Simulation summary

HSE06 predicts that Lu on Hf's site next to Sn on Hf's site in monoclinic HfO2 (P21/c) (charge 0, spin 1/2, about C1 symmetry, nucleus: O with 1 Sn at 2.01 Å, 1 Hf at 2.10 Å, 1 O at 2.24 Å and 1 Lu at 2.39 Å, 2.24 Å from the atom with the most spin) has a principal ¹⁷O hyperfine value (smallest in size) of 19.5 MHz, a principal ¹⁷O hyperfine value (middle in size) of 20.1 MHz, a principal ¹⁷O hyperfine value (largest in size) of -164 MHz and a core-polarization part of the isotropic ¹⁷O hyperfine coupling of 52.7 MHz.